| Formula | Case | Theory | Remark | Result |
|---|---|---|---|---|
| a-SiO2 (1.4 free OH nm⁻²) | etch step (*O)3Si(OH) + HF(g) + H2O(g) → (*O)2SiF(OH) + *OH + H2O(g) (HF breaking the Si-O back bond, with H2O as the proton's relay), Si site with initial Si-O bond lengths of 1.62, 1.63, 1.65 and 1.66 Å, cleavage of the 1.66 Å bond, 1.45 nm² surface cell | HSE06-D3(BJ)//r2SCAN+rVV10 | r2SCAN+rVV10 missed its lab check on barriers; one patch of a glass that a learned potential made; one site of one small amorphous model; other bonds change too; the surface is metastable, as it has a lower form | maximum energy increase from any state to any later state along the reaction path, counting desorption 0.64 eV |
| near-surface N out-diffusion in Rh(111) | N_sub → N_ads between lowest-energy sites, starting depth ≤ 2.15 Å, weakest-bound of 6 adatoms per cell (10.6 nm⁻²), the rest coadsorbed | rev-vdW-DF2 | not checked against measurements; the saddle leads to a state with a displaced host atom | E_a (overall, without ZPE) 1.14 eV; shift in activation energy due to zero-point vibrations -0.03 eV; kinetic prefactor (300 °C) 8.9e+12 s⁻¹ |
| Si(001)-2x1:Cl | reaction SiH4(g) + Cl* → SiH3* + HCl(g) (exchange with a surface group; the two bonds swap partners) at a surface Si atom, surface cell area 2.36 nm² | ωB97M-V//r2SCAN+rVV10 | not checked against measurements; includes a rearrangement after desorption; other bonds change too | energetic span δE, max(E_j − E_i) with state j after state i, desorption included 2.02 eV |
| (0001) surface of ruthenium carrying 4.0 F per nm² on the terrace | etch step *RuO + *F → RuOF(g) (the Ru is an adatom, and takes F from the terrace), surface unit cell of 1.01 nm² | RPBE//r2SCAN+rVV10 | not checked against measurements; a higher saddle may lie on the way; its electronic state is in doubt; the open-shell product is less sure | highest overall barrier between any state and a later state, with the desorption step counted 3.17 eV |
| (111) surface of iridium carrying 3.9 Br per nm² on the terrace | etch step *IrBr2 + *Br → IrBr3(g) (the Ir is an adatom, and takes Br from the terrace), surface unit cell of 1.02 nm² | r2SCAN+rVV10 | not checked against measurements; a higher saddle may lie on the way; the open-shell product is less sure; the saddle may be that of another motion | highest overall barrier between any state and a later state, with the desorption step counted 4.97 eV |